DFT results

Compound	Symmetry	System	Functional	Computed bandgap energy [eV]
NaLiBe2As2	P-3m1	(11-20)-oriented surface, d_slab = 9.5 Å	r²SCAN	1.55
MgIr8	-	(110) slab, around 12 Å thick, {100} surface in the parent cubic setting, substitutional Ru on the outermost Ir sites	r²SCAN	0.00
KBiSSe	R3m	(11-20)-oriented surface, d_slab = 8.3 Å	r²SCAN	2.22
RaBiO2I	Cmcm	-	HLE16	4.01
Bi2Sb2Te3	R-3m	-	LDA	0.00
Co5Pt2	C2/m	(001)-oriented surface, d_slab = 11.4 Å	GGA-PBEsol	0.00
ScSeCl	Pmmn	sheet, 1 layer	HSE06+D3	2.44
Ti2NbAl3	Cmmm	-	HSE	0.00
WMoIrAg	Pmm2	(010)-oriented surface, d_slab = 11.2 Å	HSE	0.00
BaFeCoP2	I-4m2	(100)-oriented surface, d_slab = 7.4 Å	PBEsol+DMFT	0.00
Al8Si	I4/mmm	(101) surface, 10.8 Å film	HSE	0.00
Sn3PbSi2	I-4m2	-	N12-SX	0.00